According to r2SCAN meta-GGA, Cs13Pd5C12 (#148) has a formation energy of 0.04 eV/atom.
At the r2SCAN+rVV10 level, monoclinic TlGaSe2 (#15) (NM calculation) shows a formation energy of -0.67 eV/atom.
According to r2SCAN meta-GGA, Sc2As (#68) has a formation energy of -0.98 eV/atom.
According to r2SCAN+rVV10, BaPbSnTeSe2 (#156) has a formation energy of -1.08 eV/atom.
According to r2SCAN meta-GGA, CuS (#166) has a formation energy of -0.19 eV/atom. When CuS (hexagonal, P63/mmc) is measured, the formation enthalpy is -53 kJ/mol.
According to r2SCAN+rVV10, Na2Ge(OH)6 (#148) has a formation energy of -1.46 eV/atom.
According to HSE06 hybrid DFT, orthorhombic CaHfO3 (#62) has a formation energy of -3.46 eV/atom. In experiments on it, the formation enthalpy is -433 kcal/mol (298 K).
At the r2SCAN meta-GGA level, HfSn2 (P6222) shows a formation energy of -0.26 eV/atom.